{"formula": "CdMg5O6", "sg": "#12", "xc": "r²SCAN", "dimensionless Fröhlich coupling strength for electrons": 1.71, "E_b (electron polaron) [meV]": 136, "electron effective mass including polaronic renormalisation [m_e]": 0.47, "Fröhlich α (holes)": 3.56, "stabilisation energy of the hole polaron [meV]": 289, "polaron-renormalised hole mass [m_e]": 3.6}
{"formula": "Zr2ON2", "sg": "P1", "xc": "r²SCAN", "dimensionless Fröhlich coupling strength for electrons": 1.19, "E_b (electron polaron) [meV]": 97, "electron effective mass including polaronic renormalisation [m_e]": 0.88, "Fröhlich α (holes)": 1.80, "stabilisation energy of the hole polaron [meV]": 148, "mean energy of the longitudinal polar phonons [meV]": 80}
{"formula": "potassium stannate trihydrate", "sg": "#148", "xc": "r²SCAN", "dimensionless Fröhlich coupling strength for electrons": 2.74, "E_b (electron polaron) [meV]": 135, "electron effective mass including polaronic renormalisation [m_e]": 0.76, "Fröhlich α (holes)": 10.5, "mean energy of the longitudinal polar phonons [meV]": 47}
{"formula": "T-yttrium tantalate", "xc": "r²SCAN", "dimensionless Fröhlich coupling strength for electrons": 5.51, "Fröhlich α (holes)": 4.76, "stabilisation energy of the hole polaron [meV]": 316, "mean energy of the longitudinal polar phonons [meV]": 62}